{"formula": "a C dangling bond (backed by three Si) with added Br near the interface of SiO2 on the polar faces of 4H-SiC", "case": "1.0 Å into the 4H-SiC from interface 2, the C face, (000-1), of 4H-SiC against SiO2", "xc": "HSE06", "remark": "one site in one model; the site was built around H, so may be tight; a lower structure may be missing; not checked against measurements", "E_b(Br) at constant q = 0 (vs. free Br atom, E_b > 0 means bound) [eV]": 0.56, "bromine binding energy referenced to the isolated atom (ε_F = E_VBM of 4H-SiC, positive if favorable) [eV]": 0.56, "binding energy with respect to free atomic bromine for a mid-gap Fermi level in 4H-SiC (positive means favourable) [eV]": 0.56, "bromine binding energy referenced to the isolated atom in the n-type limit (Fermi energy at the CBM of 4H-SiC, positive if favorable) [eV]": -0.81}